At the SevenNet-l3i5 (machine-learned potential) level, Ga3In4As7 (R3m) (R3m ordered phase, 14% dissimilar pairs) shows a formation enthalpy of -0.26 eV/atom.